Computed values

Formula & System & Theory & Remark & Result \\
\hline
reaction Ti(N(CH3)2)2(Cp)* → Ti(N(CH3)2)(Cp)* + N(CH3)2* on N/Ti-terminated TiN(100) & - & harmonic transition-state theory on rev-vdW-DF2 & this method missed its lab check on barriers & log10 of the forward rate coefficient in s⁻¹ at 200 °C 0.2; log10 of the forward rate coefficient in s⁻¹ at 300 °C 2.6; log10 of the forward rate coefficient in s⁻¹ at 400 °C 4.3; log10 k$_{b}$ (s⁻¹ per site, unit coverages) at 300 °C 4.8 \\
elementary step HCN* → CN* + H* on NiAl(110) (Al/Ni termination, Al(CH$_{3}$) precoverage 7.5 nm⁻²) & surface cell area 0.94 nm² & harmonic transition-state theory on r²SCAN+rVV10//rev-vdW-DF2 & the same calculation in rev-vdW-DF2 missed its lab check on clean surfaces' barriers; an adsorbed state may be short-lived; the barrier may be too high, as the path starts above the reactants' lowest state; the saddle has no imaginary mode on a rigid slab; the layer rearranges into a higher form than its reference, and a lower one may exist; may be too fast, as any rise to the separated fragments isn't counted & log10 of the forward rate coefficient in s⁻¹ at 200 °C -7.3; log10 of the forward rate coefficient in s⁻¹ at 300 °C -3.6; log10 of the forward rate coefficient in s⁻¹ at 400 °C -1.0 \\